DFT results

Si (100) (Fd-3m) covered by AlSb (100) (F-43m), coincidence cell 2 by r2SCAN+rVV10 with HSE06 band edges -> ΔEv (film relative to the substrate) -0.0328 eV, ΔEc (film relative to the substrate) 0.406 eV